DFT results

Within DFT-r2SCAN, iron replacing dysprosium in cubic Dy2O3 (substitutional site 8a, coordination number 6 with O ligands, mean bond length at the site 2.28 Å) is found to have a shortest Fe–O bond length, q = -2 of 1.95 Å and a displacement of Fe from the lattice site in charge state -2 of 1.01 Å. A Fe_Li center in rhombohedral NbLiO3 [R3c] was studied in DFT-r2SCAN, where its shortest Fe–O bond length, q = +7 equals 1.79 Å, its displacement of Fe from the lattice site in charge state +7 equals 0.27 Å, its shortest Fe–O bond length, q = +4 equals 1.82 Å, its displacement of Fe from the lattice site in charge state +4 equals 0.18 Å, its shortest Fe–O bond length, q = +2 equals 1.95 Å and its displacement of Fe from the lattice site in charge state +2 equals 0.04 Å.